Relaxed structures from a DFT study of SiH3Cl adsorbed on Ni-terminated δ-Ni2Si(100) (axes b < a < c) precovered with 2.9 PF3 per nm²

They can include metastable forms and reference structures, such as a clean host or a free molecule. Learned potentials proposed many of the starting structures, and made any amorphous part.

A slab (ClF9H3Ni48P3Si25), relaxed in rev-vdW-DF2 with the first 32 atoms held:
89
Lattice="10.2355 0 0 -0.551 10.2207 0 0 0 25" pbc="T T F"
Ni 0.311 1.679 6
Ni 7.85 4.234 6
Ni 5.154 6.789 6
Ni 2.457 9.344 6
Ni 4.737 0.949 6.646
Ni 2.041 3.504 6.646
Ni 9.58 6.059 6.646
Ni 6.883 8.614 6.646
Si 9.008 0.055 6.872
Si 6.311 2.61 6.872
Si 3.615 5.165 6.872
Si 0.918 7.72 6.872
Si 2.542 1.332 7.232
Si -0.155 3.887 7.232
Si 7.384 6.443 7.232
Si 4.687 8.998 7.232
Ni 8.507 2.226 7.459
Ni 5.81 4.782 7.459
Ni 3.114 7.337 7.459
Ni 0.417 9.892 7.459
Ni 6.777 0.401 8.104
Ni 4.081 2.956 8.104
Ni 1.384 5.511 8.104
Ni 8.923 8.067 8.104
Ni 0.762 2.154 8.508
Ni 8.3 4.709 8.508
Ni 5.604 7.264 8.508
Ni 2.907 9.819 8.508
Ni 9.268 0.329 9.154
Ni 6.571 2.884 9.154
Ni 3.874 5.439 9.154
Ni 1.178 7.994 9.154
Si 5.003 1.213 9.324
Si 2.299 3.78 9.296
Si 9.839 6.331 9.293
Si 7.133 8.893 9.328
Si 3.355 7.591 9.738
Si 8.736 2.47 9.79
Si 6.032 5.013 9.798
Si 0.636 10.129 9.793
Ni 2.778 1.581 9.891
Ni 0.093 4.148 9.899
Ni 7.615 6.689 9.898
Ni 4.918 9.238 9.944
Ni 7.192 0.837 10.563
Ni 4.497 3.359 10.576
Ni 1.868 6.015 10.619
Ni 9.301 8.503 10.569
Ni 2.481 9.317 11.036
Ni 0.352 1.728 11.053
Ni 7.896 4.276 11.058
Ni 5.115 6.813 11.052
Ni 4.708 0.904 11.546
Ni 2.023 3.509 11.512
Ni 9.587 6.034 11.507
Ni 6.845 8.579 11.553
Si 3.571 5.109 12.135
Si 0.867 7.672 12.102
Si 2.518 1.305 12.175
Ni 8.492 2.208 12.235
Si 6.232 2.537 12.194
Si -0.156 3.881 12.224
Ni 5.792 4.745 12.248
Si 7.36 6.417 12.191
Ni 0.383 9.871 12.238
Si 8.389 10.191 12.194
Si 4.692 9 12.289
Ni 3.104 7.338 12.567
Ni 8.904 7.989 12.948
Ni 6.777 0.401 12.966
Ni 4.008 2.913 12.957
Ni 1.371 5.49 12.99
H 3.855 8.202 13.635
H 1.27 5.454 14.591
Si 2.372 6.722 14.611
P 7.061 0.686 15.006
P 3.546 2.506 14.957
P 8.638 7.527 14.963
F 3.438 0.973 15.343
F 8.868 6.028 15.408
H 1.675 7.757 15.417
F 2.134 2.958 15.499
F 8.458 0.304 15.64
F 7 2.163 15.559
F 7.188 7.703 15.569
Cl 3.885 6.019 15.843
F 6.135 0.006 16.086
F 9.452 8.216 16.123
F 4.416 2.957 16.188

A slab (ClF9H3Ni48P3Si25), relaxed in rev-vdW-DF2 with the first 32 atoms held:
89
Lattice="10.2355 0 0 -0.551 10.2207 0 0 0 25" pbc="T T F"
Ni 0.311 1.679 6
Ni 7.85 4.234 6
Ni 5.154 6.789 6
Ni 2.457 9.344 6
Ni 4.737 0.949 6.646
Ni 2.041 3.504 6.646
Ni 9.58 6.059 6.646
Ni 6.883 8.614 6.646
Si 9.008 0.055 6.872
Si 6.311 2.61 6.872
Si 3.615 5.165 6.872
Si 0.918 7.72 6.872
Si 2.542 1.332 7.232
Si -0.155 3.887 7.232
Si 7.384 6.443 7.232
Si 4.687 8.998 7.232
Ni 8.507 2.226 7.459
Ni 5.81 4.782 7.459
Ni 3.114 7.337 7.459
Ni 0.417 9.892 7.459
Ni 6.777 0.401 8.104
Ni 4.081 2.956 8.104
Ni 1.384 5.511 8.104
Ni 8.923 8.067 8.104
Ni 0.762 2.154 8.508
Ni 8.3 4.709 8.508
Ni 5.604 7.264 8.508
Ni 2.907 9.819 8.508
Ni 9.268 0.329 9.154
Ni 6.571 2.884 9.154
Ni 3.874 5.439 9.154
Ni 1.178 7.994 9.154
Si 4.983 1.219 9.275
Si 2.302 3.78 9.33
Si 9.85 6.339 9.341
Si 7.151 8.884 9.305
Si 8.774 2.503 9.701
Si 3.355 7.597 9.717
Si 6.03 5.035 9.777
Si 0.628 10.126 9.823
Ni 2.752 1.559 9.917
Ni 0.12 4.165 9.937
Ni 7.616 6.68 9.917
Ni 4.942 9.259 9.886
Ni 4.451 3.404 10.532
Ni 7.301 0.875 10.59
Ni 9.325 8.477 10.574
Ni 1.894 6.046 10.711
Ni 7.907 4.207 11.036
Ni 0.187 1.718 11.138
Ni 5.069 6.834 11.078
Ni 2.484 9.266 11.072
Ni 4.688 0.891 11.478
Ni 6.862 8.586 11.519
Ni 2.04 3.431 11.554
Ni 9.571 6.03 11.566
Si 6.263 2.552 11.841
Si 8.938 0.019 12.194
Si 10.025 3.832 12.218
Ni 5.805 4.773 12.168
Si 3.548 5.091 12.203
Si 7.373 6.437 12.23
Si 4.661 8.957 12.173
Ni 0.398 9.862 12.231
Si 2.553 1.295 12.268
Si 0.855 7.632 12.269
Ni 8.4 2.261 12.71
Ni 3.099 7.333 12.708
Ni 6.7 0.353 12.912
Ni 4.159 2.903 12.928
Ni 1.323 5.357 13.031
Ni 8.879 8.055 12.966
H 8.343 2.91 14.148
H 6.314 0.194 14.403
Si 7.139 1.733 14.579
P 3.401 7.862 14.705
Cl 5.348 2.909 15.001
P 1.332 4.592 14.976
P 8.731 7.996 15.035
F 3.236 9.379 15.119
F 0.916 3.076 15.177
F 4.818 7.59 15.353
F 8.18 6.694 15.74
F 2.683 4.519 15.795
F 7.804 9.04 15.779
F 2.524 7.268 15.876
F -0.214 8.204 15.921
H 7.642 1.519 15.959
F 0.411 5.198 16.106

A slab (ClF9H3Ni48P3Si25), relaxed in rev-vdW-DF2 with the first 32 atoms held:
89
Lattice="10.2355 0 0 -0.551 10.2207 0 0 0 25" pbc="T T F"
Ni 0.311 1.679 6
Ni 7.85 4.234 6
Ni 5.154 6.789 6
Ni 2.457 9.344 6
Ni 4.737 0.949 6.646
Ni 2.041 3.504 6.646
Ni 9.58 6.059 6.646
Ni 6.883 8.614 6.646
Si 9.008 0.055 6.872
Si 6.311 2.61 6.872
Si 3.615 5.165 6.872
Si 0.918 7.72 6.872
Si 2.542 1.332 7.232
Si -0.155 3.887 7.232
Si 7.384 6.443 7.232
Si 4.687 8.998 7.232
Ni 8.507 2.226 7.459
Ni 5.81 4.782 7.459
Ni 3.114 7.337 7.459
Ni 0.417 9.892 7.459
Ni 6.777 0.401 8.104
Ni 4.081 2.956 8.104
Ni 1.384 5.511 8.104
Ni 8.923 8.067 8.104
Ni 0.762 2.154 8.508
Ni 8.3 4.709 8.508
Ni 5.604 7.264 8.508
Ni 2.907 9.819 8.508
Ni 9.268 0.329 9.154
Ni 6.571 2.884 9.154
Ni 3.874 5.439 9.154
Ni 1.178 7.994 9.154
Si 5.001 1.226 9.32
Si 2.294 3.783 9.325
Si 9.843 6.327 9.329
Si 7.145 8.89 9.321
Si 8.752 2.486 9.736
Si 3.373 7.609 9.718
Si 6.027 5.019 9.802
Si 0.645 10.121 9.796
Ni 2.772 1.571 9.91
Ni 0.093 4.151 9.931
Ni 7.607 6.681 9.917
Ni 4.945 9.27 9.919
Ni 7.252 0.908 10.625
Ni 4.459 3.388 10.566
Ni 1.893 6.048 10.596
Ni 9.332 8.466 10.561
Ni 0.274 1.708 11.031
Ni 7.882 4.185 11.048
Ni 5.095 6.838 11.069
Ni 2.509 9.29 11.064
Ni 4.713 0.924 11.542
Ni 1.997 3.462 11.543
Ni 6.851 8.588 11.542
Ni 9.534 6.016 11.55
Si 6.243 2.558 12.145
Si 8.406 10.202 12.11
Si 2.522 1.305 12.224
Ni 5.781 4.769 12.214
Si 3.542 5.106 12.167
Si 7.359 6.423 12.238
Si 0.861 7.646 12.159
Si 4.67 8.987 12.232
Ni 0.404 9.865 12.206
Si -0.178 3.865 12.262
Ni 8.492 2.193 12.573
Ni 3.107 7.334 12.636
Ni 4.037 2.932 12.948
Ni 1.335 5.463 12.887
Ni 8.901 8.036 12.945
Ni 6.739 0.376 12.996
H 9.318 2.989 13.634
H 6.693 0.251 14.595
Si 7.917 1.413 14.621
P 3.244 7.524 14.697
P 3.628 2.925 14.989
P 8.918 7.785 15.005
H 8.984 0.753 15.42
F 2.099 2.984 15.401
F 4.617 7.228 15.41
F 2.92 8.915 15.363
F 9.2 6.335 15.566
F 2.32 6.627 15.621
F 4.043 1.701 15.888
Cl 7.156 2.884 15.871
F 4.131 4.095 15.921
F 7.627 8.103 15.856
F -0.267 8.565 15.89

A slab (ClF9H3Ni48P3Si25), relaxed in rev-vdW-DF2 with the first 32 atoms held:
89
Lattice="10.2355 0 0 -0.551 10.2207 0 0 0 25" pbc="T T F"
Ni 0.311 1.679 6
Ni 7.85 4.234 6
Ni 5.154 6.789 6
Ni 2.457 9.344 6
Ni 4.737 0.949 6.646
Ni 2.041 3.504 6.646
Ni 9.58 6.059 6.646
Ni 6.883 8.614 6.646
Si 9.008 0.055 6.872
Si 6.311 2.61 6.872
Si 3.615 5.165 6.872
Si 0.918 7.72 6.872
Si 2.542 1.332 7.232
Si -0.155 3.887 7.232
Si 7.384 6.443 7.232
Si 4.687 8.998 7.232
Ni 8.507 2.226 7.459
Ni 5.81 4.782 7.459
Ni 3.114 7.337 7.459
Ni 0.417 9.892 7.459
Ni 6.777 0.401 8.104
Ni 4.081 2.956 8.104
Ni 1.384 5.511 8.104
Ni 8.923 8.067 8.104
Ni 0.762 2.154 8.508
Ni 8.3 4.709 8.508
Ni 5.604 7.264 8.508
Ni 2.907 9.819 8.508
Ni 9.268 0.329 9.154
Ni 6.571 2.884 9.154
Ni 3.874 5.439 9.154
Ni 1.178 7.994 9.154
Si 4.988 1.219 9.229
Si 2.297 3.783 9.335
Si 9.842 6.333 9.331
Si 7.149 8.889 9.329
Si 8.754 2.484 9.719
Si 6.04 5.017 9.791
Si 3.342 7.573 9.794
Si 0.625 10.125 9.804
Ni 2.758 1.577 9.887
Ni 0.08 4.137 9.931
Ni 7.617 6.684 9.922
Ni 4.94 9.262 9.887
Ni 4.469 3.4 10.553
Ni 1.797 5.929 10.57
Ni 9.315 8.487 10.576
Ni 7.296 0.903 10.655
Ni 5.204 6.84 11.042
Ni 0.252 1.713 11.057
Ni 7.907 4.186 11.076
Ni 2.467 9.355 11.071
Ni 4.704 0.93 11.401
Ni 2.017 3.44 11.563
Ni 9.56 6.039 11.554
Ni 6.837 8.635 11.556
Si 6.312 2.593 12.027
Si 2.503 1.279 12.192
Si -0.162 3.886 12.246
Ni 5.786 4.779 12.226
Si 3.548 5.031 12.203
Si 7.374 6.437 12.233
Ni 3.102 7.272 12.241
Si 0.853 7.654 12.21
Si 4.625 8.971 12.178
Ni 0.358 9.866 12.244
Si 8.347 10.217 12.239
Ni 8.525 2.214 12.661
Ni 4.141 2.777 12.919
Ni 6.53 0.437 12.969
Ni 1.381 5.487 12.975
Ni 8.875 8.046 12.967
H 3.969 2.824 14.428
H 6.366 0.172 14.46
Si 5.091 1.419 14.535
P 8.974 2.322 14.697
P 1.748 5.65 15.025
P 8.62 8.006 15.03
F 0.255 2.218 15.119
Cl 3.701 0.101 15.386
F 8.568 3.618 15.496
F 3.207 5.348 15.549
F 7.194 8.326 15.622
F 8.425 1.256 15.723
H 5.775 2.094 15.674
F 1.581 7.076 15.685
F 8.872 6.651 15.8
F 9.469 8.958 15.953
F 0.965 4.813 16.105

A slab (ClF9H3Ni48P3Si25), relaxed in rev-vdW-DF2 with the first 32 atoms held:
89
Lattice="10.2355 0 0 -0.551 10.2207 0 0 0 25" pbc="T T F"
Ni 0.311 1.679 6
Ni 7.85 4.234 6
Ni 5.154 6.789 6
Ni 2.457 9.344 6
Ni 4.737 0.949 6.646
Ni 2.041 3.504 6.646
Ni 9.58 6.059 6.646
Ni 6.883 8.614 6.646
Si 9.008 0.055 6.872
Si 6.311 2.61 6.872
Si 3.615 5.165 6.872
Si 0.918 7.72 6.872
Si 2.542 1.332 7.232
Si -0.155 3.887 7.232
Si 7.384 6.443 7.232
Si 4.687 8.998 7.232
Ni 8.507 2.226 7.459
Ni 5.81 4.782 7.459
Ni 3.114 7.337 7.459
Ni 0.417 9.892 7.459
Ni 6.777 0.401 8.104
Ni 4.081 2.956 8.104
Ni 1.384 5.511 8.104
Ni 8.923 8.067 8.104
Ni 0.762 2.154 8.508
Ni 8.3 4.709 8.508
Ni 5.604 7.264 8.508
Ni 2.907 9.819 8.508
Ni 9.268 0.329 9.154
Ni 6.571 2.884 9.154
Ni 3.874 5.439 9.154
Ni 1.178 7.994 9.154
Si 4.986 1.217 9.274
Si 2.292 3.778 9.331
Si 9.857 6.334 9.332
Si 7.148 8.894 9.291
Si 8.765 2.477 9.713
Si 6.052 5.04 9.77
Si 3.326 7.58 9.804
Si 0.636 10.155 9.754
Ni 2.759 1.571 9.906
Ni 0.081 4.122 9.941
Ni 7.654 6.721 9.892
Ni 4.931 9.25 9.885
Ni 4.445 3.408 10.523
Ni 7.292 0.873 10.606
Ni 1.795 5.912 10.57
Ni 9.433 8.584 10.719
Ni 7.903 4.186 11.049
Ni 5.194 6.85 11.043
Ni 2.362 9.356 11.087
Ni 0.172 1.609 11.171
Ni 4.689 0.874 11.475
Ni 9.561 6.022 11.547
Ni 6.876 8.619 11.5
Ni 1.994 3.413 11.56
Si 6.256 2.545 11.853
Si 8.933 0 12.249
Si 2.528 1.294 12.217
Ni 5.783 4.76 12.169
Si 3.528 5.052 12.159
Si 7.356 6.405 12.151
Ni 3.081 7.28 12.229
Si 4.644 8.952 12.199
Si -0.198 3.824 12.26
Si 0.834 7.633 12.261
Ni 8.399 2.253 12.733
Ni 0.407 9.868 12.697
Ni 6.689 0.344 12.933
Ni 4.146 2.886 12.902
Ni 1.349 5.435 12.96
Ni 8.791 7.973 13.044
H 8.335 2.896 14.177
H 6.288 0.18 14.42
Si 7.119 1.727 14.597
P 0.752 10.084 14.746
Cl 5.322 2.9 15.005
P 1.567 5.157 15.005
P 8.096 7.497 14.959
F 6.564 7.769 15.246
F 2.483 0.76 15.306
F 8.114 5.973 15.39
F 0.153 0.469 15.645
F 1.373 3.698 15.588
F 1.089 8.802 15.603
F 2.963 5.467 15.677
H 7.612 1.498 15.979
F 0.658 5.923 16.044
F 8.657 8.105 16.304

A slab (ClF9H3Ni48P3Si25), relaxed in rev-vdW-DF2 with the first 32 atoms held:
89
Lattice="10.2355 0 0 -0.551 10.2207 0 0 0 25" pbc="T T F"
Ni 0.311 1.679 6
Ni 7.85 4.234 6
Ni 5.154 6.789 6
Ni 2.457 9.344 6
Ni 4.737 0.949 6.646
Ni 2.041 3.504 6.646
Ni 9.58 6.059 6.646
Ni 6.883 8.614 6.646
Si 9.008 0.055 6.872
Si 6.311 2.61 6.872
Si 3.615 5.165 6.872
Si 0.918 7.72 6.872
Si 2.542 1.332 7.232
Si -0.155 3.887 7.232
Si 7.384 6.443 7.232
Si 4.687 8.998 7.232
Ni 8.507 2.226 7.459
Ni 5.81 4.782 7.459
Ni 3.114 7.337 7.459
Ni 0.417 9.892 7.459
Ni 6.777 0.401 8.104
Ni 4.081 2.956 8.104
Ni 1.384 5.511 8.104
Ni 8.923 8.067 8.104
Ni 0.762 2.154 8.508
Ni 8.3 4.709 8.508
Ni 5.604 7.264 8.508
Ni 2.907 9.819 8.508
Ni 9.268 0.329 9.154
Ni 6.571 2.884 9.154
Ni 3.874 5.439 9.154
Ni 1.178 7.994 9.154
Si 4.996 1.224 9.322
Si 2.296 3.774 9.301
Si 9.837 6.329 9.298
Si 7.144 8.89 9.323
Si 8.725 2.454 9.798
Si 6.034 5.014 9.792
Si 3.343 7.582 9.78
Si 0.635 10.124 9.797
Ni 2.772 1.575 9.91
Ni 0.077 4.13 9.897
Ni 7.617 6.689 9.904
Ni 4.922 9.247 9.917
Ni 1.805 5.957 10.53
Ni 7.18 0.825 10.577
Ni 4.482 3.393 10.571
Ni 9.337 8.49 10.578
Ni 5.191 6.829 11.05
Ni 0.341 1.713 11.05
Ni 7.888 4.263 11.052
Ni 2.491 9.386 11.056
Ni 4.71 0.945 11.545
Ni 2.014 3.479 11.518
Ni 9.564 6.029 11.512
Ni 6.877 8.593 11.547
Si 3.556 5.108 12.135
Si 2.527 1.329 12.237
Ni 8.477 2.192 12.244
Si 6.237 2.543 12.215
Si -0.175 3.862 12.215
Ni 5.797 4.763 12.242
Si 7.377 6.425 12.216
Ni 3.094 7.317 12.24
Si 0.862 7.658 12.165
Si 4.678 8.99 12.223
Si 8.389 10.19 12.246
Ni 0.395 9.875 12.252
Ni 1.35 5.471 12.858
Ni 6.738 0.37 12.969
Ni 4.03 2.958 12.966
Ni 8.916 7.997 12.968
P 6.612 0.381 15.037
P 3.782 3.343 14.989
P 9.129 7.537 14.982
Cl 0.119 1.788 15.223
F -0.173 6.299 15.333
F 2.537 4.23 15.419
F 4.78 9.996 15.736
F 6.647 1.759 15.813
F 4.884 4.159 15.771
F 7.884 7.092 15.846
F 7.145 9.853 15.914
F 3.576 2.185 16.049
F 9.766 8.556 16.008
Si 0.331 1.705 17.295
H 1.319 0.643 17.61
H 0.808 3.035 17.753
H 9.234 1.39 17.87

A slab (ClF9H3Ni48P3Si25), relaxed in rev-vdW-DF2 with the first 32 atoms held:
89
Lattice="10.2355 0 0 -0.551 10.2207 0 0 0 25" pbc="T T F"
Ni 0.311 1.679 6
Ni 7.85 4.234 6
Ni 5.154 6.789 6
Ni 2.457 9.344 6
Ni 4.737 0.949 6.646
Ni 2.041 3.504 6.646
Ni 9.58 6.059 6.646
Ni 6.883 8.614 6.646
Si 9.008 0.055 6.872
Si 6.311 2.61 6.872
Si 3.615 5.165 6.872
Si 0.918 7.72 6.872
Si 2.542 1.332 7.232
Si -0.155 3.887 7.232
Si 7.384 6.443 7.232
Si 4.687 8.998 7.232
Ni 8.507 2.226 7.459
Ni 5.81 4.782 7.459
Ni 3.114 7.337 7.459
Ni 0.417 9.892 7.459
Ni 6.777 0.401 8.104
Ni 4.081 2.956 8.104
Ni 1.384 5.511 8.104
Ni 8.923 8.067 8.104
Ni 0.762 2.154 8.508
Ni 8.3 4.709 8.508
Ni 5.604 7.264 8.508
Ni 2.907 9.819 8.508
Ni 9.268 0.329 9.154
Ni 6.571 2.884 9.154
Ni 3.874 5.439 9.154
Ni 1.178 7.994 9.154
Si 5.001 1.22 9.316
Si 2.303 3.782 9.321
Si 9.841 6.334 9.318
Si 7.14 8.891 9.319
Si 8.765 2.5 9.718
Si 3.362 7.598 9.73
Si 6.031 5.011 9.804
Si 0.635 10.129 9.798
Ni 2.766 1.573 9.909
Ni 0.102 4.158 9.924
Ni 7.607 6.676 9.914
Ni 4.94 9.262 9.912
Ni 7.285 0.936 10.596
Ni 4.485 3.361 10.566
Ni 1.872 6.018 10.63
Ni 9.303 8.492 10.558
Ni 2.488 9.295 11.049
Ni 0.25 1.72 11.067
Ni 7.893 4.172 11.072
Ni 5.088 6.816 11.069
Ni 4.694 0.9 11.527
Ni 2.011 3.474 11.541
Ni 9.548 6.019 11.536
Ni 6.841 8.564 11.533
Si 0.842 7.653 12.107
Si 2.506 1.307 12.22
Si 6.248 2.528 12.164
Si -0.172 3.864 12.237
Ni 5.789 4.747 12.219
Si 3.555 5.088 12.154
Si 7.362 6.407 12.231
Si 4.652 8.956 12.226
Ni 0.387 9.867 12.208
Si 8.381 10.206 12.157
Ni 8.494 2.209 12.633
Ni 3.084 7.323 12.601
Ni 6.712 0.328 12.878
Ni 4.052 2.897 12.946
Ni 8.882 8.034 12.939
Ni 1.355 5.473 12.997
H 3.458 7.913 13.978
H 1.184 5.369 14.556
P 8.668 2.356 14.696
Si 2.302 6.692 14.655
P 4.082 2.44 14.977
P 8.604 8.034 14.996
F 4.296 0.914 15.346
F 10.072 2.11 15.367
F 8.294 3.711 15.405
H 1.51 7.659 15.458
F 7.136 8.254 15.536
F 7.819 1.385 15.616
F 8.963 6.755 15.848
F 2.819 2.7 15.88
F 5.192 3.031 15.928
F 9.326 9.115 15.894
Cl 3.7 5.894 15.966

A slab (ClF9H3Ni48P3Si25), relaxed in rev-vdW-DF2 with the first 32 atoms held:
89
Lattice="10.2355 0 0 -0.551 10.2207 0 0 0 27.5" pbc="T T F"
Ni 0.311 1.679 6
Ni 7.85 4.234 6
Ni 5.154 6.789 6
Ni 2.457 9.344 6
Ni 4.737 0.949 6.646
Ni 2.041 3.504 6.646
Ni 9.58 6.059 6.646
Ni 6.883 8.614 6.646
Si 9.008 0.055 6.872
Si 6.311 2.61 6.872
Si 3.615 5.165 6.872
Si 0.918 7.72 6.872
Si 2.542 1.332 7.232
Si -0.155 3.887 7.232
Si 7.384 6.443 7.232
Si 4.687 8.998 7.232
Ni 8.507 2.226 7.459
Ni 5.81 4.782 7.459
Ni 3.114 7.337 7.459
Ni 0.417 9.892 7.459
Ni 6.777 0.401 8.104
Ni 4.081 2.956 8.104
Ni 1.384 5.511 8.104
Ni 8.923 8.067 8.104
Ni 0.762 2.154 8.508
Ni 8.3 4.709 8.508
Ni 5.604 7.264 8.508
Ni 2.907 9.819 8.508
Ni 9.268 0.329 9.154
Ni 6.571 2.884 9.154
Ni 3.874 5.439 9.154
Ni 1.178 7.994 9.154
Si 4.998 1.222 9.321
Si 2.296 3.776 9.304
Si 9.838 6.328 9.303
Si 7.142 8.89 9.322
Si 8.726 2.457 9.795
Si 6.031 5.014 9.795
Si 3.342 7.578 9.783
Si 0.637 10.125 9.796
Ni 2.775 1.576 9.906
Ni 0.076 4.13 9.903
Ni 7.616 6.689 9.905
Ni 4.92 9.243 9.92
Ni 1.805 5.957 10.531
Ni 7.182 0.827 10.574
Ni 4.48 3.393 10.574
Ni 9.338 8.489 10.577
Ni 0.344 1.715 11.055
Ni 7.885 4.266 11.052
Ni 5.19 6.829 11.054
Ni 2.494 9.382 11.056
Ni 4.721 0.937 11.543
Ni 2.014 3.483 11.518
Ni 9.561 6.03 11.517
Ni 6.873 8.596 11.545
Si 2.528 1.317 12.219
Ni 8.48 2.196 12.239
Si 6.238 2.543 12.216
Si -0.177 3.863 12.224
Ni 5.792 4.759 12.244
Si 3.552 5.1 12.186
Si 7.371 6.426 12.217
Ni 3.093 7.314 12.244
Si 0.858 7.654 12.188
Si 4.682 8.991 12.238
Ni 0.395 9.872 12.249
Si 8.394 10.195 12.224
Ni 1.346 5.471 12.861
Ni 6.753 0.377 12.976
Ni 4.024 2.935 12.961
Ni 8.905 8.003 12.964
P 3.597 3.083 14.988
P 9.049 7.576 14.992
P 6.836 0.482 15.05
F 2.159 3.626 15.368
F 9.651 6.162 15.375
F 8.207 0.188 15.783
F 6.529 1.861 15.762
F 3.588 1.8 15.906
F 4.435 4.034 15.925
F 7.759 7.507 15.899
F -0.284 8.455 15.939
F 5.36 9.784 15.94
Cl 9.643 3.16 17.572
H 7.353 2.172 19.056
Si 8.811 2.35 19.288
H 9.462 1.04 19.553
H 9.051 3.289 20.414

A slab (ClF9H3Ni48P3Si25), relaxed in rev-vdW-DF2 with the first 32 atoms held:
89
Lattice="10.2355 0 0 -0.551 10.2207 0 0 0 27.5" pbc="T T F"
Ni 0.311 1.679 6
Ni 7.85 4.234 6
Ni 5.154 6.789 6
Ni 2.457 9.344 6
Ni 4.737 0.949 6.646
Ni 2.041 3.504 6.646
Ni 9.58 6.059 6.646
Ni 6.883 8.614 6.646
Si 9.008 0.055 6.872
Si 6.311 2.61 6.872
Si 3.615 5.165 6.872
Si 0.918 7.72 6.872
Si 2.542 1.332 7.232
Si -0.155 3.887 7.232
Si 7.384 6.443 7.232
Si 4.687 8.998 7.232
Ni 8.507 2.226 7.459
Ni 5.81 4.782 7.459
Ni 3.114 7.337 7.459
Ni 0.417 9.892 7.459
Ni 6.777 0.401 8.104
Ni 4.081 2.956 8.104
Ni 1.384 5.511 8.104
Ni 8.923 8.067 8.104
Ni 0.762 2.154 8.508
Ni 8.3 4.709 8.508
Ni 5.604 7.264 8.508
Ni 2.907 9.819 8.508
Ni 9.268 0.329 9.154
Ni 6.571 2.884 9.154
Ni 3.874 5.439 9.154
Ni 1.178 7.994 9.154
Si 4.998 1.222 9.322
Si 2.296 3.777 9.304
Si 9.839 6.329 9.304
Si 7.142 8.89 9.322
Si 8.725 2.457 9.795
Si 6.03 5.015 9.796
Si 3.342 7.578 9.784
Si 0.638 10.125 9.795
Ni 2.775 1.577 9.906
Ni 0.075 4.13 9.902
Ni 7.616 6.689 9.905
Ni 4.92 9.243 9.921
Ni 1.805 5.954 10.532
Ni 7.18 0.825 10.572
Ni 4.478 3.392 10.575
Ni 9.338 8.489 10.575
Ni 0.34 1.712 11.051
Ni 7.881 4.267 11.052
Ni 5.189 6.829 11.056
Ni 2.494 9.383 11.055
Ni 4.719 0.937 11.544
Ni 2.012 3.482 11.519
Ni 9.558 6.03 11.517
Ni 6.873 8.595 11.545
Si 2.527 1.318 12.22
Ni 8.476 2.197 12.237
Si 6.234 2.543 12.217
Si -0.18 3.861 12.222
Ni 5.789 4.76 12.247
Si 3.549 5.1 12.187
Si 7.369 6.427 12.221
Ni 3.091 7.314 12.244
Si 0.856 7.653 12.179
Si 4.681 8.992 12.242
Ni 0.397 9.871 12.248
Si 8.395 10.197 12.211
Ni 1.342 5.47 12.862
Ni 6.755 0.376 12.971
Ni 4.023 2.938 12.961
Ni 8.908 8.009 12.963
P 6.873 0.481 15.043
P 3.64 3.082 15
P 9.133 7.624 14.993
F 2.224 3.658 15.419
F 9.816 6.246 15.385
F 8.27 0.213 15.736
F 6.564 1.858 15.756
F 3.629 1.788 15.9
F 4.523 4.009 15.916
F 7.88 7.512 15.946
F -0.206 8.557 15.893
F 5.439 9.772 15.96
H -0.03 4.327 17.954
H 1.746 5.864 18.619
Cl 2.365 3.053 18.991
Si 1.013 4.621 18.972
H 0.408 4.736 20.324

A slab (F9Ni48P3Si24), relaxed in rev-vdW-DF2 with the first 32 atoms held:
84
Lattice="10.2355 0 0 -0.551 10.2207 0 0 0 25" pbc="T T F"
Ni 0.311 1.679 6
Ni 7.85 4.234 6
Ni 5.154 6.789 6
Ni 2.457 9.344 6
Ni 4.737 0.949 6.646
Ni 2.041 3.504 6.646
Ni 9.58 6.059 6.646
Ni 6.883 8.614 6.646
Si 9.008 0.055 6.872
Si 6.311 2.61 6.872
Si 3.615 5.165 6.872
Si 0.918 7.72 6.872
Si 2.542 1.332 7.232
Si -0.155 3.887 7.232
Si 7.384 6.443 7.232
Si 4.687 8.998 7.232
Ni 8.507 2.226 7.459
Ni 5.81 4.782 7.459
Ni 3.114 7.337 7.459
Ni 0.417 9.892 7.459
Ni 6.777 0.401 8.104
Ni 4.081 2.956 8.104
Ni 1.384 5.511 8.104
Ni 8.923 8.067 8.104
Ni 0.762 2.154 8.508
Ni 8.3 4.709 8.508
Ni 5.604 7.264 8.508
Ni 2.907 9.819 8.508
Ni 9.268 0.329 9.154
Ni 6.571 2.884 9.154
Ni 3.874 5.439 9.154
Ni 1.178 7.994 9.154
Si 4.998 1.223 9.319
Si 2.298 3.781 9.332
Si 9.842 6.331 9.331
Si 7.143 8.89 9.319
Si 8.755 2.489 9.721
Si 6.032 5.011 9.801
Si 3.346 7.582 9.784
Si 0.634 10.126 9.801
Ni 2.768 1.573 9.913
Ni 0.083 4.139 9.926
Ni 7.612 6.681 9.913
Ni 4.938 9.262 9.914
Ni 1.801 5.952 10.53
Ni 7.279 0.93 10.601
Ni 4.466 3.391 10.574
Ni 9.336 8.475 10.573
Ni 5.183 6.832 11.048
Ni 2.499 9.376 11.048
Ni 0.243 1.71 11.066
Ni 7.885 4.167 11.066
Ni 4.716 0.927 11.536
Ni 6.863 8.592 11.536
Ni 2.006 3.451 11.553
Ni 9.528 6.022 11.553
Si 2.524 1.308 12.235
Si 6.255 2.542 12.164
Si -0.186 3.854 12.235
Ni 5.784 4.763 12.219
Si 3.538 5.076 12.237
Si 7.361 6.424 12.235
Ni 3.072 7.293 12.23
Si 0.833 7.639 12.237
Si 4.66 8.969 12.231
Ni 0.4 9.865 12.219
Si 8.393 10.215 12.164
Ni 8.487 2.205 12.636
Ni 6.714 0.334 12.894
Ni 1.334 5.459 12.863
Ni 4.063 2.907 12.962
Ni 8.875 8.046 12.962
P 8.655 2.38 14.695
P 4.027 2.841 15.033
P 8.814 8.007 15.033
F 10.048 2.111 15.382
F 8.31 3.756 15.384
F 7.775 1.448 15.63
F 4.116 1.445 15.764
F 2.769 3.416 15.795
F 9.449 6.779 15.795
F 7.416 8.03 15.766
F 5.148 3.589 15.857
F 9.509 9.163 15.855
